Computed values

CoNiCu4Al4 in Cm (+1% uniaxial strain along [001]) was studied in PET-OMat-S (machine-learned potential), where its atomic volume equals 13.3 Å³/atom.